First-principles data

Task: estimate the revPBE result for tremolite (Ca2Mg5Si8O22(OH)2).
Answer: static permittivity 7.3
In the lab, it shows a static permittivity of 7.6 (tremolite).